{"formula": "Zr2N", "sg": "P42/mnm", "xc": "r²SCAN, from the optical spectrum", "ω_p,intra [eV]": 3.98}
{"formula": "tetragonal SrInBi₂", "sg": "No. 123", "xc": "r²SCAN, from the optical spectrum", "ω_p,intra [eV]": 6.28}
{"formula": "trigonal Ca₂Ga₃Ge", "sg": "No. 156", "xc": "r²SCAN, from the optical spectrum", "ω_p,intra [eV]": 3.15}
{"formula": "orthorhombic Ca₃IrSi₃", "sg": "No. 63", "xc": "r²SCAN, from the optical spectrum", "ω_p,intra [eV]": 2.93}